First-principles data

Task: estimate the HSE06 result for Rb<sub>3</sub>P<sub>7</sub> (trirubidium heptaphosphide) [P4<sub>1</sub>, No. 76].
Answer: theoretical least direct gap 3.06 eV, density 2.45 g/cm³ and energy above competing phases 23 meV/atom

Q: What does r²SCAN+rVV10 give for Pb(OH)2 [Pmn21]?
A: The theoretical least direct gap is 3.38 eV.

Task: estimate the HSE06 result for α-lead(IV) oxide.
Answer: theoretical least direct gap 0.20 eV

Q: What does HSE06 give for TlBSe<sub>3</sub> [Cc, No. 9]?
A: The theoretical least direct gap is 2.13 eV.

Q: What does HSE06 give for Li<sub>2</sub>Se (dilithium selenide) [P6<sub>3</sub>mc, No. 186]?
A: The theoretical least direct gap is 4.09 eV.

Task: estimate the GGA-PBE result for Th<sub>3</sub>Ni<sub>3</sub>Bi<sub>4</sub> [I-43d, No. 220] (no spin).
Answer: theoretical least direct gap 0.80 eV

Task: estimate the HSE06 result for Pb<sub>2</sub>(IO<sub>3</sub>)F<sub>3</sub> [Aem2, No. 39].
Answer: theoretical least direct gap 4.50 eV

Q: What does HSEsol give for LiAl2Te3I [Cm]?
A: The theoretical least direct gap is 2.65 eV, the density is 4.21 g/cm³ and the energy above competing phases is 13 meV/atom.

Task: estimate the HSE06 result for Cu<sub>2</sub>Zn<sub>2</sub>Ga<sub>3</sub>P<sub>5</sub> [I-4m2, No. 119].
Answer: theoretical least direct gap 0.97 eV

Q: What does r²SCAN+rVV10 give for Rb<sub>2</sub>CrCl<sub>4</sub> (dirubidium tetrachlorochromate) [P2<sub>1</sub>/c, No. 14]?
A: The theoretical least direct gap is 1.96 eV.

Task: estimate the HSE06 result for CaBe<sub>2</sub>N<sub>2</sub> [P-3m1, No. 164].
Answer: theoretical least direct gap 4.25 eV, density 3.16 g/cm³ and energy above competing phases 89 meV/atom

Task: estimate the HSE06 result for K<sub>3</sub>Ag<sub>3</sub>Sb<sub>2</sub> [I-43m, No. 217].
Answer: theoretical least direct gap 1.04 eV